{"formula": "glassy As–Sb–Se (23 at.% As, 23 at.% Sb and 54 at.% Se)", "xc": "r2SCAN+rVV10", "remark": "a learned potential made the glass", "c_v (harmonic, 100 K) [J/(g K)]": 0.209, "c_v (harmonic, 150 K) [J/(g K)]": 0.243, "c_v (harmonic, 200 K) [J/(g K)]": 0.259, "c_v (harmonic, 250 K) [J/(g K)]": 0.267, "c_v (harmonic, 300 K) [J/(g K)]": 0.272, "c_v (harmonic, 400 K) [J/(g K)]": 0.277}
{"formula": "glassy gallium-selenium (30 at.% Ga and 70 at.% Se)", "xc": "r2SCAN+rVV10", "remark": "a learned potential made the glass", "c_v (harmonic, 500 K) [J/(g K)]": 0.321, "c_v (harmonic, 600 K) [J/(g K)]": 0.323}